Simulation summary

Li2NiTi4O20P4 (space group No. 2) by r²SCAN+U -> volume 11 Å³/atom